| Crystal | Space group | Case | experimental value | Method | Remark | Hole conductivity effective mass (directional harmonic mean) [mₑ] |
|---|---|---|---|---|---|---|
| KLuS2 | R-3m | - | - | DFT (r2SCAN) | - | 0.531 |
| lime (CaO) | - | - | - | DFT-LDA | - | 0.818 |
| Cd2MgTe3 | P3m1 | - | - | DFT-LDA | - | 0.204 |
| ScAlN2 | P4/mmm | -0.5% uniaxial strain along [110] | - | DFT-LDA | - | 0.270 |
| GaN3ScY | P3m1 | -2.25% biaxial strain in the (0001) plane, other dimensions held | - | mBJ | - | 0.764 |
| BaBr2 | Pnma | on the lattice of BaCl2 | - | DFT (PBEsol) | doubtful | 0.827 |
| zinc-blende BeS | F-43m | - | - | PBE+D4 | - | 0.460 |
| vacancy-ordered double perovskite Cl6Cs2Sn | Fm-3m | - | - | GLLB-SC | doubtful | 2.220 |
| lucabindiite (As4ClKO6) | - | - | - | DFT (PBEsol) | doubtful | 1.304 |
| CaCd2P2 | P-3m1 | - | - | DFT (PBE) | - | 0.187 |
| 3C-CSi | - | - | hole mass 0.45 m_e (3C) | PBE+D3 | doubtful | 0.492 |
| beta-CdH2O2 | - | -2.4% biaxial strain in the (0001) plane | - | r2SCAN+D3(BJ) | doubtful | 1.132 |